Calculated properties

compound & space group & system & functional & remark & result \\
\hline
CdCl2 & P42/mnm & - & LDA & - & electron effective mass 0.29 m_e \\
CoMnSc & Imma & +1.12% shear, axes [010] and [001] & PBEsol & not the ground state & magnetic moment 0.4 μB/atom \\
SnVS3Se & P3m1 & - & r2SCAN & - & density of states within about 0.2 eV of the Fermi level 0.446 states/eV per atom; spin polarisation near the Fermi level 73.58 %; largest spin moment on one atom 1.375 μB \\
Ta2W2CN3 & Imm2 & - & SCAN & - & density of states within about 0.2 eV of the Fermi level 0.243 states/eV per atom \\
MgZn4S3Se2 & R3m & - & HSE06 & - & calculated band gap 2.9 eV \\
VMnNaF6 & P42nm & under biaxial strain of +1% in the (001) plane & PBEsol & - & volume 13 Å³/atom \\
TiHfO4 & P-4m2 & - & r²SCAN0 & - & calculated smallest direct gap 5.011 eV \\
AlBSb2 & R3m & - & r2SCAN & - & density of states within about 0.2 eV of the Fermi level 0.020 states/eV per atom \\